According to PBEsol, AlN (space group P63mc) (wurtzite-type, uniaxial tension along [2-1-10] superimposed on a constant 4 GPa hydrostatic pressure, other stresses relaxed, stress and strain excluding the hydrostatic preload) (remark: not checked against measurements) has a tensile σ_ideal (first true-stress peak) of 29.0 GPa and an ε_eng at peak tensile stress of 14.2 %.